First-principles data

clean Ru(0001), reaction [C4H9O3P]H* + HfCp(NMe2)3 → [C4H9O3P]Hf(C5H5)(NMe2)2* + HNMe2 (HfCp(NMe2)3 = (cyclopentadienyl)tris(dimethylamido)hafnium) at a full inhibitor layer of butylphosphonic acid (bound by BuPO3H2 → PC4H10O3* + ½ H2; 5.7 per nm²), less one molecule per cell,, 1.57 nm² supercell by optB88-vdW//r2SCAN+rVV10 (remark: not checked against measurements; a spectator ligand has slipped on or left its metal; the reference layer relaxed to a lower form; the separated products may be too high) -> E(separated products) − E(separated reactants) 1.35 eV
*CH3C(CH2)CH3 → *CH3C(CH)CH3 + *H over Cu(111) by rev-vdW-DF2 (remark: not checked against measurements) -> energy of reaction with all species adsorbed separately 0.68 eV
*CCCHO → *CCCO + *H over Rh(211) by r2SCAN+rVV10//rev-vdW-DF2 (remark: not checked against measurements; the slab's lower magnetic state isn't used) -> energy of reaction with all species adsorbed separately -0.44 eV
CH3CHCH2* → CH3CHCH* + H* on the Si-terminated tetragonal WSi2(112) surface by r2SCAN+rVV10//rev-vdW-DF2 (remark: not checked against measurements) -> energy of reaction with all species adsorbed separately 0.03 eV
hydroxylated monoclinic HfO2(001) with 7.6 bridging OH/nm², reaction O-H* + (O)2Hf(NEtMe)2* → (O)3Hf(NEtMe)* + HNEtMe (later ligand exchange; following O-H* + Hf(NEtMe)4 → O-Hf(NEtMe)3* + HNEtMe and then O-H* + O-Hf(NEtMe)3* → (O)2Hf(NEtMe)2* + HNEtMe; the grafted Hf is bonded to three O of the surface), 1.06 nm² surface cell by rev-vdW-DF2//r2SCAN+rVV10 (remark: not checked against measurements; may be largely strain) -> overall reaction energy, products separated 0.59 eV, pre-desorption reaction energy (to adsorbed products) -0.55 eV, energy of desorption of the gaseous product 1.14 eV
native copper oxide modeled as Cu2O(100) with 5.6 bridging OH nm⁻², reaction O-H* + Ru(cymene)(chd) → O-Ru(chd)(cymene·H)* (Ru(cymene)(chd) = (1,3-cyclohexadiene)(p-cymene)ruthenium), 1.43 nm² supercell by rev-vdW-DF2//r2SCAN+rVV10 (remark: not checked against measurements) -> E(adsorbed products) − E(separated reactants) 0.30 eV
the reaction Ta((CH3)3CN)(N(CH3)2)3* → Ta((CH3)3CN)(N(CH3)2)2* + N(CH3)2* on N-terminated ε-TaN(10-11) by r2SCAN+rVV10//rev-vdW-DF2 (remark: this method puts whole depositions too far uphill) -> energy of reaction with all species adsorbed separately -2.07 eV
reaction Ni(EtCp)* → Ni(cyclo[C(CHCH3)CHCHCHCH])* + H* on Ni-terminated δ-Ni2Si(100) (axes b < a < c) by r2SCAN+rVV10//rev-vdW-DF2 (remark: this method puts whole depositions too far uphill) -> energy of reaction with all species adsorbed separately -0.21 eV
reaction NH2* + NH* → NH3* + N* on Hf/N-terminated HfN(100) by rev-vdW-DF2 (remark: not checked against measurements; the program warned about an electronic state) -> energy of reaction with all species adsorbed separately 1.40 eV
reaction Ir(EtCp)(cod)* → Ir(cod)* + (EtCp)* on Ir(211), cod: 1,5-cyclooctadiene by r2SCAN+rVV10//rev-vdW-DF2 (remark: this method puts whole depositions too far uphill) -> energy of reaction with all species adsorbed separately -1.70 eV
OH- and H-passivated Si(100)-(2×1) with one of each on every dimer and the OH groups lined up on a single side of the row, reaction O-H* + Ru(EtCp)2 → O-Ru(EtCp)* + EtCpH (Ru(EtCp)2 = bis(ethylcyclopentadienyl)ruthenium) at a full inhibitor layer of (dimethylamino)trimethylsilane (bound by SiMe3(NMe2) + H* → SiC3H9* + C2H7N; 3.4 per nm²), less one molecule per cell,, 1.18 nm² supercell by r2SCAN+rVV10 (remark: not checked against measurements; the separated products may be too high) -> E(separated products) − E(separated reactants) 2.13 eV
amorphous TiO2 film surface with an areal OH density of 4.1/nm², reaction O-H* + MoO2Cl2 → O-MoO2Cl* + HCl at a full inhibitor layer of ethanol (bound by EtOH + OH* → C2H5O* + H2O; 4.1 per nm²), less one molecule per cell,, 1.46 nm² supercell by ωB97M-V//r2SCAN+rVV10 (remark: not checked against measurements; one patch of a glass that a learned potential made) -> E(separated products) − E(separated reactants) 0.27 eV
the reaction BI3* → BI2* + I* on Mo(110) precovered with 23.2 B per nm², 1.12 nm² cell by rev-vdW-DF2 (remark: not checked against measurements; an adsorbed state may be short-lived) -> energy of reaction with all species adsorbed separately -0.66 eV
amorphous Si3N4 with 4.3 NH2 and 4.3 NH per nm², reaction [C2H3O2]* + Ru(dmbd)(CO)3 → [C2H3O2]Ru(dmbd)(CO)2* + CO (Ru(dmbd)(CO)3 = tricarbonyl(2,3-dimethylbutadiene)ruthenium) at a full inhibitor layer of acetic acid (bound by AcOH + NH2* → C2H3O2* + NH3; 4.3 per nm²), less one molecule per cell,, 1.16 nm² cell by r2SCAN+rVV10 (remark: not checked against measurements; its edge-sharing tetrahedra may be unusually reactive; one patch of a glass that a learned potential made; the slab has a lower form) -> E(adsorbed products) − E(separated reactants) 0.66 eV, E(separated products) − E(separated reactants) 0.91 eV
amorphous SiO2 film surface with an areal OH density of 4.1/nm², reaction [C4H7O2]* + MoO2Cl2 → Cl* + [C4H7O2]MoO2Cl at a full inhibitor layer of butanoic acid (bound by nPrCOOH + OH* → C4H7O2* + H2O; 3.4 per nm²), less one molecule per cell,, 1.45 nm² supercell by ωB97M-V//r2SCAN+rVV10 (remark: not checked against measurements; one patch of a glass that a learned potential made; the separated products may be too high; the slab has a lower form) -> E(separated products) − E(separated reactants) 0.78 eV
wz-CoO(0001) with 5.7 bridging OH nm⁻², as a model of the native oxide on cobalt, reaction MoCl5 → MoCl4* + Cl*, 1.40 nm² supercell by optB88-vdW//r2SCAN+rVV10 (remark: not checked against measurements; its electronic state is in doubt; other bonds change too; this method nearly closes the oxide's gap) -> ΔE, separated reactants → adsorbed products, annealed surface -4.11 eV